Calculated properties

ZnHg3CdSe5 in Imm2, Cl replacing Se (Cl_Se) (site 4 of 5), 1 in 15 by WC => calculated energy gap between occupied and unoccupied states 0.000 eV
CdSe in Fm-3m, Li substituting for Cd, 12.5% Li by r2SCAN meta-GGA => calculated energy gap between occupied and unoccupied states 0.000 eV
Ga9In15Te12AsSe11 in P31m by rVV10 => calculated energy gap between occupied and unoccupied states 0.000 eV
K2NiF4-type Ca2SiO4, K replacing Ca (K_Ca), 1 in 10 by HSE06 hybrid DFT => calculated energy gap between occupied and unoccupied states 0.000 eV
chalcopyrite CdGeP2 in I-42d, Nb substituting for Ge, 1 in 8 by BEEF-vdW => calculated energy gap between occupied and unoccupied states 0.047 eV
AgFeS2 in I-42d by DFT-LDA => calculated energy gap between occupied and unoccupied states 0.113 eV
Ga8NP7 in R3, neutral vacant Ga site (Va_Ga) (site 4 of 4), 32-atom cell by DFT (PBEsol) => calculated energy gap between occupied and unoccupied states 0.000 eV, calculated widest band gap in the vicinity of the Fermi level 0.203 eV
stannite Cu2CdSnS4 in I-42m by HISS => calculated energy gap between occupied and unoccupied states 1.813 eV
Al3Ga5As6Sb2 in Pm, neutral vacant As site (Va_As) (site 6 of 6), 32-atom cell by HSE06 hybrid DFT (remark: doubtful: a missing or small moment may come from starting with too little spin, or none) => calculated energy gap between occupied and unoccupied states 0.000 eV, total spin moment m_s of the cell 0.000 μB, maximum atom-resolved spin moment 0.000 μB
PtBa3As4 in C2/m, Co replacing Pt (Co_Pt), 1 in 5 by r2SCAN meta-GGA (remark: doubtful: the moment doesn't fit the electron count, so bands are partly filled on this k-mesh) => calculated energy gap between occupied and unoccupied states 0.000 eV
Sn3GeSi6 in Cm, neutral vacant Sn site (Va_Sn) (site 1 of 3), 30-atom cell by r2SCAN meta-GGA (remark: doubtful: the moment doesn't fit the electron count, so bands are partly filled on this k-mesh) => calculated energy gap between occupied and unoccupied states 0.000 eV
TiHf2SSe5 in P3m1 by r2SCAN-L => calculated energy gap between occupied and unoccupied states 0.148 eV